the aqueous cleavage of the Si-N bond of SiH(NH2)2-NHSiH3 (a cluster model of hydrogen-rich nitride or polysilazane) by H3PO4 (3 further explicit waters, etchant at 1 mol/L, associative path) was studied in ωB97M-V/SMD//B3LYP-D4 (remark: this method missed its lab check), where its Gibbs free energy of the third intermediate (adduct) relative to the separated reactants at 25 °C equals -43.3 kJ mol⁻¹, its Gibbs free energy of the fourth intermediate (adduct) relative to the separated reactants at 25 °C equals -80.0 kJ mol⁻¹, its free energy of TS5 (Si-N bond breaking) at 25 °C with respect to the separated reactants equals -60.4 kJ mol⁻¹ and its relative free energy of the product complex (PC) at 25 °C, with the sum of the isolated reactants set to zero equals -95.3 kJ mol⁻¹.
Within HSE06 on r²SCAN geometries, an In atom (bonded to 6 O; to 5 O without the defect; 3.04 Å from the defect) at an O vacancy (charge 0; the missing O was bonded to 3 In; nearest metals In at 1.8 Å, In at 1.8 Å, In at 3.0 Å, In at 3.2 Å and In at 3.5 Å) in amorphous In-Ga-Zn-O (In:Ga:Zn = 10:1:1) (remark: such values missed their lab check, which had only other elements; a learned potential made the glass; the sign means little, as η is near 1) is found to have an indium-115 quadrupolar coupling C_Q of -327 MHz.
the gas-phase reaction Mo((CH3)3CN)2(N(CH3)2)2 → Mo((CH3)3CN)2(CH3NCH2) + HN(CH3)2 was studied in transition-state theory on r²SCAN-D4//PBE0-D3(BJ) with Lindemann falloff (remark: the same calculation in ωB97M-V missed its lab check on main-group rates; the saddle lies below the separated products), where its common logarithm of the gas-phase rate coefficient in s⁻¹ at 300 °C, N2 pressure 100 Pa equals -2.1.
A pair made of Si substituting for Hf and interstitial Cu in monoclinic HfO2 (lowest-energy configuration for each charge state) was studied in HSE06 (remark: the supercell may bias an open shell's anisotropy; not checked against measurements), where its biaxial strain coefficient of the formation energy ((001) plane, tensile strain positive) in charge state +2, Fermi energy at the valence-band maximum equals 168 meV/% and its formation energy strain slope, uniaxial tension ∥ [100], q = +2, EF − E_VBM = 0 equals 90 meV/%.